First-principles data

Task: estimate the PBEsol+DMFT result for ScFe$_2$Al$_4$ (I4/mmm, No. 139).
Answer: largest persistent d-electron local moment in the paramagnet 1.229 μB and maximum short-time (τ = 0) d-shell moment 2.047 μB

Q: What does PBEsol+DMFT give for Pb on the Cr site in beta-CrAsO$_4$ (substituted fraction x = 1/8)?
A: The largest persistent d-electron local moment in the paramagnet is 2.956 μB and the maximum short-time (τ = 0) d-shell moment is 3.084 μB.

Q: What does PBEsol+DMFT give for MnPd$_2$Ga (P4/mmm, No. 123)?
A: The largest persistent d-electron local moment in the paramagnet is 3.867 μB and the maximum short-time (τ = 0) d-shell moment is 3.958 μB.

Q: What does PBEsol+DMFT give for the Fe$_4$CoPdNi$_2$ (100) surface (I4mm, No. 107) (3.6 Å thick layer)?
A: The largest persistent d-electron local moment in the paramagnet is 2.722 μB and the maximum short-time (τ = 0) d-shell moment is 2.873 μB.